r²SCAN predicts that S migration by the vacancy mechanism in anatase TiO2 in I41/amd (path: the lowest for long-range travel, on O's site, paired with a vacancy of O, charge +2) (remark: a rival form or path lies close; not checked against measurements) has a migration volume (positive if pressure raises the barrier) of 3.9 Å³, a slope of the migration barrier with tensile biaxial strain in the (001) plane of 48 meV/%, a slope of the migration barrier with tensile strain under uniaxial stress along [100] (minimum over orientations) of -38 meV/% and a slope of the migration barrier with tensile strain under uniaxial stress along [100] (maximum over orientations) of 77 meV/%.
PBEsol predicts that interstitial Sn diffusion in alpha-quartz germania (path: the lowest for long-range travel along one line, charge +4) (remark: depends on the cell's size; a rival form or path lies close; not checked against measurements) has a migration volume (positive if pressure raises the barrier) of 3.1 Å³, a slope of the migration barrier with tensile biaxial strain in the (001) plane of -9 meV/%, a slope of the migration barrier with tensile strain under uniaxial stress along [100] (minimum over orientations) of -31 meV/% and a slope of the migration barrier with tensile strain under uniaxial stress along [100] (maximum over orientations) of 11 meV/%.